Simulation summary

According to r2SCAN, the strontium gallium oxide Sr5Ga6O14 (#36) has a heat of formation of -2.56 eV atom⁻¹.

According to r2SCAN, CuGaOS (P21/c) has a heat of formation of -1.07 eV atom⁻¹.

According to r2SCAN, the strontium tin oxide SrSn4O9 (#150) has a heat of formation of -1.90 eV atom⁻¹.

According to r2SCAN, the hafnium nitride Hf5N4 (#87) (ISPIN = 1) has a heat of formation of -1.70 eV atom⁻¹.

At the r2SCAN level, the bismuth arsenide BiAs3 (#166) shows a heat of formation of 0.01 eV atom⁻¹.

According to r2SCAN, the strontium niobium oxide Sr3Nb2O7 (#139) has a heat of formation of -3.07 eV atom⁻¹.

At the r2SCAN level, MgPd2Al (P4/mmm) shows a heat of formation of -0.84 eV atom⁻¹.

According to r2SCAN+rVV10, the barium silver telluride BaAg2Te2 (#62) has a heat of formation of -0.92 eV atom⁻¹.

According to r2SCAN+rVV10, Hf3Ni4Ge2As2 (#71) (ISPIN = 1) has a heat of formation of -0.73 eV atom⁻¹.

According to r2SCAN, HeV8C8 (#216) (ISPIN = 1) has a heat of formation of -0.12 eV atom⁻¹.

According to r2SCAN, Na2Mg5(PO4)4 (#2) has a heat of formation of -2.78 eV atom⁻¹.

At the HSE06 level, LiSCN (#62) shows a heat of formation of -0.37 eV atom⁻¹.